DFT results

crystal  space group  theory  theoretical max. energy gap near E$_{F}$ [eV]  theoretical E$_{LUMO}$ − E$_{HOMO}$ [eV]
orthorhombic CaScCuS$_{3}$ (calcium scandium copper sulfide)  Cmcm  vdW-DF2  1.071  1.071